DFT results

Compound, Symmetry, Method, Modulus of rigidity (G) [GPa], Modulus of elasticity [GPa], Poisson's ratio ν, ρ_calc [g/cc], Hydrostatic bulk modulus [GPa], A_U
monoclinic gallium niobate (GaNbO4), C2/m, r2SCAN, 67.3, 180, 0.34, 5.04, 188, 0.35